DFT results

| Compound | Symmetry | Case | Theory | Remark | Result |
|---|---|---|---|---|---|
| rock-salt ScN | Fm3̄m, cubic | - | optB88-vdW//rev-vdW-DF2 | not checked against measurements | Gibbs formation energy at 200 °C under 1 bar N₂, from solid Sc, harmonic phonons -1.928 eV per atom; Gibbs formation energy at 300 °C under 1 bar N₂, from solid Sc, harmonic phonons -1.878 eV per atom; Gibbs formation energy at 400 °C under 1 bar N₂, from solid Sc, harmonic phonons -1.829 eV per atom |
| a-In-Ga-O (cation ratio In:Ga = 1:1) | - | O atom (bonded to 2 In and 1 Ga; 2.69 Å from the defect) at interstitial H (charge -1; as H on metal; nearest metals Ga at 1.5 Å, In at 1.9 Å, In at 3.1 Å, Ga at 3.2 Å and Ga at 3.2 Å) | LAK on r2SCAN geometries | such values missed their lab check; a learned potential made the glass; usually not the lowest form at this charge | nuclear quadrupole coupling constant C_Q of ¹⁷O 5.03 MHz |
| AlN | F4̄3m, cubic | Al-site Fe at the (111) ISF, net charge 0 e | r2SCAN meta-GGA | not checked against measurements | segregation energy at the site closest to the fault plane (negative = bound) 0.096 eV; segregation energy at the lowest-energy site near the fault (negative = bound) -0.003 eV; Δγ per 1% of sites (dilute random solution estimate) 2.9 mJ/m² |
| deprotonation of [Cu(C₂H₃O₂)(H₂O)] to [Cu(C₂H₃O₂)(OH)]⁻ and H⁺ in aqueous solution | - | ligand, in any protonation state: acetate | PBE0-D3(BJ)/SMD//B3LYP-D4 with no outer waters and a literature proton hydration energy | the same calculation in ωB97M-V/SMD missed its lab check; the method's mean absolute error on like measurements is 4.1 log units | pKa value at 25 °C 10.0 |
| a-WO₃ with 4.1 OH/nm² (W native oxide model) | - | reaction O-H* + butanal → O-(butanal·H)*, A = 1.46 nm² per cell | r2SCAN+rVV10 | one patch of a glass that a learned potential made | Bader partial charge on the reacting H atom in the transition-state structure 0.66 e; Bader partial charge on the reacting C atom in the transition-state structure 0.95 e |
| bare (111)-oriented copper surface | - | ordered monolayer of the alcohol C8H18O (R-OH → RO* + ½ H2, R = octyl), Γ = 5.21 molecules nm⁻², 2/cell | rev-vdW-DF2 | this kind of calculation missed its lab check; such tilts were far too large | average chain tilt angle with respect to the surface normal 25 ° |
| KRh2As2 | I4/mmm | r2SCAN structure | r2SCAN + Boltzmann transport with a constant relaxation time | this method missed its lab check on Hall coefficients for a constant mean free path; so anisotropic that a polycrystal's value can lie far from the mean | normal Hall coefficient at 295 K (low field along a, negative for n-type conduction) -1.99 ×10⁻¹⁰ m³/C; 295 K low-field ordinary Hall coefficient (B along c, electrons negative, holes positive) -5.63 ×10⁻¹⁰ m³/C; orientation-averaged normal Hall coefficient at 295 K (low field, negative for n-type conduction) -3.20 ×10⁻¹⁰ m³/C |
| AuLi₂Ge | F4̄3m, cubic | r2SCAN-relaxed structure | HSE06 + Boltzmann transport with a constant mean free path | the same calculation in r2SCAN missed its lab check | effective carrier density derived from the magnitude of the averaged Hall coefficient at 295 K 3.11 ×10²² cm⁻³; ratio of Hall mobility to mean free path (in nm) at 295 K 1.83 cm2/V·s |
| Br⁻ + WCl₂⁺ ion-pair channel of gas-phase WCl₂Br under electron impact | - | - | B2GP-PLYP-D3(BJ)//ωB97X-D3(BJ) | not checked against measurements | 0 K thermochemical threshold energy 8.60 eV |
| the gas-phase dissociative electron attachment e⁻ + CoCl2(py) → CoCl(py) + Cl⁻ | - | py: pyridine | PBE0-D3(BJ)//ωB97X-D3(BJ) | not checked against measurements | 0 K thermochemical threshold energy 0.31 eV |
| fragmentation of adsorbed CH₂CH into CH₂ and CH adspecies on Si-terminated TaSi₂(101̄2) | - | - | RPBE//rev-vdW-DF2 | not checked against measurements; the surface itself rearranges | reaction energy E_rxn, non-interacting separate adsorbates -0.11 eV |
| gaseous Sn(OEt) | - | name: ethoxotin | binary-encounter-Bethe (BEB) theory on Hartree-Fock orbitals with an ωB97M-V threshold | not checked against measurements | total electron-impact ionization cross section at 50 eV 10.9 Å²; total electron-impact ionization cross section at 70 eV 11.2 Å²; total electron-impact ionization cross section at 100 eV 10.7 Å²; total electron-impact ionization cross section at 200 eV 8.34 Å²; total electron-impact ionization cross section at 500 eV 4.82 Å²; total electron-impact ionization cross section at 1000 eV 2.91 Å² |
| the gas-phase dissociative ionization e⁻ + MeNH2 → CH2NH2⁺ + H + 2 e⁻ | - | parent molecule: methylamine | PBE0-D3(BJ)//ωB97X-D3(BJ) | - | 0 K thermochemical threshold energy 10.14 eV |
| formation of MoH(O)(OH)I₂ from MoO₂I₂ and H₂ via gas-phase addition | - | - | ωB97X-D3(BJ) | - | Δ‡S at 298 K and 1 bar (singlet PES, referenced to separated reactants) -111.3 J/(mol K); zero-point vibrational energy contribution to the enthalpy of activation from separated reactants along the singlet path 10.6 kJ mol⁻¹ |
| B2 CdAg | - | - | HSE06 hybrid DFT | not checked against measurements; the lattice has imaginary phonons at 295 K in one or more functionals | areal ballistic conductance for transport normal to the (001) plane 0.818 ×10¹⁵ S/m²; areal ballistic conductance for transport normal to the (110) plane 0.797 ×10¹⁵ S/m²; areal ballistic conductance for transport normal to the (111) plane 0.847 ×10¹⁵ S/m²; average Sharvin conductance per unit area over all plane orientations 0.818 ×10¹⁵ S/m² |
| oxygen-vacancy–chlorine complex near the interface of an amorphous HfO₂ film on amorphous InGa₃Zn₂O₈ | - | 0.2 Å into the a-HfO₂ from interface 1 | HSE06 hybrid DFT | one site in one model; includes a wider rearrangement of the stack; a lower structure may be missing; not checked against measurements | energy gain on capture of a free Cl atom (positive if bound), Fermi level at the a-InGa₃Zn₂O₈ valence band maximum -0.72 eV; energy released on binding a free Cl atom, with the Fermi level at mid-gap of amorphous InGa₃Zn₂O₈ 0.71 eV; dissociation energy for release of a free Cl atom, EF = E_CBM of a-InGa₃Zn₂O₈ 2.14 eV |
| Cu3Au-type Ir₃V | - | - | r2SCAN+SOC + Boltzmann transport | the same calculation in r2SCAN missed its lab check | phonon contribution to the electrical resistivity at 295 K 12.5 micro-ohm cm; phonon contribution to the electrical resistivity at 373 K 16.2 micro-ohm cm; phonon contribution to the electrical resistivity at 673 K 30.6 micro-ohm cm |
| bare Mo(110) | - | one impact of a neutral 25 eV Ar atom, incident along the normal, on a line that passes 1.56 Å from Mo at the top and 1.68 Å from Mo at the top, slab at 0 K | r2SCAN molecular dynamics | one trajectory, not a mean | kinetic energy of the retained atoms at the end of the 499 fs run 5.38 eV; final ΔE_pot (t = 499 fs) 8.04 eV; energy dissipated by the damping representing the surrounding solid by the end of the 499 fs run 9.50 eV |
| interstitial O in amorphous In-Ga-Zn-O with an In:Ga:Zn atomic ratio of 1:1:2 | - | EF = Ec, μ = ½E(O₂), O_a–O_b peroxo species when q = 0, r(O_a–Ga) = 1.94 Å, r(O_a–Zn) = 1.98, 2.24 Å, r(O_b–Zn) = 2.09, 2.22 Å | HISS | a learned potential made the glass; not checked against measurements, and a related check on crystals missed; a single hole may be bound too weakly; one site in one model | energy of formation for charge state -1 -0.15 eV |
| ZrHfO₄ | P2₁, monoclinic | Mg_Zr, atomically ordered alloy | DD-RSH-CAM | a further charge may be stable | most positive stable charge 0.00 e; lowest stable net charge -2 e |
| IrAl | Pm-3m | Cl trapped at a vacancy of Al, Cl next to 8 Ir and 6 Al | r2SCAN meta-GGA | the real crystal is probably full of vacancies, unlike this ideal one | minimum Cl-Ir distance 2.72 Å; minimum Cl-Al distance 2.97 Å; off-centre distance of chlorine from the closest ideal aluminum site (vacated) 0.00 Å |
| SiO₂ | - | O primary knock-on atom (PKA), low-quartz structure, struck atom bound to 2 Si, 0 K box of 180 atoms, launched with 20.6 eV of kinetic energy ca. 3° off the [0001̄] direction and 45° off a direct hit on a bonded atom, Si lying 1.1 Å ahead at a lateral offset of 1.2 Å, one simulation | r2SCAN molecular dynamics | - | E_kin of the PKA at 28.74 fs 2.96 eV; E_kin of the PKA at 43.43 fs 0.53 eV; E_kin of the PKA at 61.92 fs 0.06 eV; E_kin of the PKA at 95.67 fs 0.39 eV; E_kin of the PKA at 140.51 fs 0.32 eV; E_kin of the PKA at 207.79 fs 0.23 eV |
| bare TiN(100) surface versus an amorphous Al₂O₃ surface with 7.2 OH per nm² | - | initial uptake of bis(tert-butylimido)bis(dimethylamido)molybdenum after the inhibitor 3-hexyne (100 Pa; a layer with a one-molecule gap in each cell wherever it stays), p_precursor = 10 Pa | transition-state theory on rev-vdW-DF2//r2SCAN+rVV10 (no better than guessing on published processes) | this method missed its lab check on sticking probabilities; first steps on ideal surfaces, not a film's selectivity; one patch of a glass that a learned potential made; the slab has a lower form; this approach missed its lab check on selectivity; uptake on TiN(100) is rough | base-10 logarithm of the TiN(100)-to-Al₂O₃ uptake rate ratio at 150 °C 0.2 |
| clean Si(001)-2×1, with its top layer of Ge | - | reaction Sn (second layer) + Ge (top layer) → Sn (top layer) + Ge (second layer) (direct exchange between the top two layers; the two bonded atoms swap places directly, with no adatom or vacancy to help), 2.36 nm² cell | transition-state theory on rev-vdW-DF2//r2SCAN+rVV10 | not checked against measurements; a bare dimer is flat rather than buckled in some state; its electronic state is in doubt | log10 of the rate constant in s⁻¹ at 400 °C 6.6; log10 of the rate constant in s⁻¹ at 600 °C 8.2; log10 of the rate constant in s⁻¹ at 800 °C 9.1; log10 of the rate constant in s⁻¹ at 1000 °C 9.8 |